First-principles data

Compound & Symmetry & Case & Method & net magnetization [μB per atom] \\
\hline
tetragonal intermetallic CoPtNi$_2$(100) slab & I4/mmm, no. 139 & 5.4 Å film & GGA-PBEsol & 0.9 \\
monoclinic Sc$_2$Fe$_2$CSn$_2$(010) slab & C2/m, no. 12 & 8.4 Å film & r²SCAN & 0.6 \\
intermetallic IrNi$_4$ & - & slab cut parallel to the (100) plane, about 8 Å thick ({310} on the underlying cubic axes), with Cu for the outermost Ni & HISS & 0.8 \\
cubic intermetallic TaNbMoMn(110) slab & F-43m, no. 216 & 6.6 Å film & r²SCAN & 0.5 \\
U2PN2 & P-3m1 & (11-20) surface, 7.5 Å film & GGA-PBEsol & 0.4 \\
intermetallic HfFeRhAl & - & slab cut parallel to the (110) plane, about 9 Å thick, with In for the outermost Al & HSE12 & 0.3 \\
Cs2CuMnCl6 & I4/mmm & - & r²SCAN+rVV10 & 0.4 \\
monoclinic intermetallic LaY$_2$Fe$_4$Ni$_5$ & C2, no. 5 & - & GGA-PBEsol & 0.8 \\